DFT results

Calculations on C₁₀H₁₆Br₆In₂P₂ (space group Pm) with r2SCAN+rVV10 yield an energy separation between the two highest valence bands of 0.08 eV. Calculations on KLuBeSe₃ (space group Cmcm) with r2SCAN+rVV10 yield an energy separation between the two highest valence bands of 0.00 eV. With r2SCAN+rVV10, we obtain for TaCl₄F (space group I4̄) an energy separation between the two highest valence bands of 0.00 eV. Calculations on CsRhS₂ (space group R3̄m) with r²SCAN yield an energy separation between the two highest valence bands of 0.45 eV. Calculations on K2ThSeS2 (space group C2/m) with r2SCAN+rVV10 yield an energy separation between the two highest valence bands of 0.00 eV. Calculations on Sr6Br7Cl5 (space group Amm2) with r2SCAN+rVV10 yield an energy separation between the two highest valence bands of 0.15 eV. With r²SCAN, we obtain for SrSn₃O₄ (space group P6̄2c) an energy separation between the two highest valence bands of 0.00 eV. Calculations on Mg2ZnMoN4 (space group I-42m) with r²SCAN yield an energy separation between the two highest valence bands of 0.15 eV. With r²SCAN, we obtain for BaPd(SO₄)₂ (space group C2/m) an energy separation between the two highest valence bands of 0.21 eV. With r²SCAN, we obtain for CsRbTiO₃ (space group C2/c) an energy separation between the two highest valence bands of 0.07 eV. Calculations on SrCaSn2Te4 (space group P2/m) with r2SCAN+rVV10 yield an energy separation between the two highest valence bands of 0.74 eV. With r²SCAN, we obtain for RhPTe (space group P2₁3) an energy separation between the two highest valence bands of 0.35 eV. Calculations on La₃As₂O₇Cl (space group P4₂/mnm) with r²SCAN yield an energy separation between the two highest valence bands of 0.29 eV. Calculations on Li₃P₁₁ (space group Cm) with r²SCAN yield an energy separation between the two highest valence bands of 0.46 eV. Calculations on Cs₂GeSe₄ (space group C2/m) with r2SCAN+rVV10 yield an energy separation between the two highest valence bands of 0.23 eV. With r²SCAN, we obtain for WO₃ (space group P2₁2₁2₁) an energy separation between the two highest valence bands of 0.00 eV. Calculations on RbErGeBr₆ (space group P312) with r2SCAN+rVV10 yield an energy separation between the two highest valence bands of 0.91 eV. Calculations on C19H24N4O2 (space group P1) with r2SCAN+rVV10 yield an energy separation between the two highest valence bands of 0.21 eV. With r²SCAN, we obtain for NaIn₂F₇ (space group Cmmm) an energy separation between the two highest valence bands of 0.03 eV. With r²SCAN, we obtain for SrGe₇P₁₂ (space group R3̄) an energy separation between the two highest valence bands of 0.42 eV. Calculations on CsRb₂AlS₃ (space group C2/m) with r2SCAN+rVV10 yield an energy separation between the two highest valence bands of 0.01 eV. Calculations on orthorhombic perovskite ScAlO₃ with r²SCAN yield an energy separation between the two highest valence bands of 0.10 eV. Calculations on CsK2In3Br6 (space group C2/m) with r2SCAN+rVV10 yield an energy separation between the two highest valence bands of 0.20 eV. With r2SCAN+rVV10, we obtain for Rb₂Tc₃Se₆ (space group C2/c) an energy separation between the two highest valence bands of 0.00 eV. With r²SCAN, we obtain for K₃NaNp₂O₉ (space group P3̄m1) an energy separation between the two highest valence bands of 0.00 eV. Calculations on LiAuF₄ (space group C2/c) with r²SCAN yield an energy separation between the two highest valence bands of 0.06 eV. With r²SCAN, we obtain for KGeH₂ (space group P1) an energy separation between the two highest valence bands of 0.85 eV. With r2SCAN+rVV10, we obtain for Sr₂B₂S₅ (space group P1) an energy separation between the two highest valence bands of 0.22 eV. With r²SCAN, we obtain for Ba(PF₆)F (space group P1̄) an energy separation between the two highest valence bands of 0.19 eV. With r2SCAN+rVV10, we obtain for RbNa₂SbBr₆ (space group R3) an energy separation between the two highest valence bands of 0.67 eV. With r2SCAN+rVV10, we obtain for SnIBr (space group P3m1) an energy separation between the two highest valence bands of 1.09 eV. Calculations on C₈H₁₀Cl₂N₆Zn (space group C2/c) with r2SCAN+rVV10 yield an energy separation between the two highest valence bands of 0.09 eV.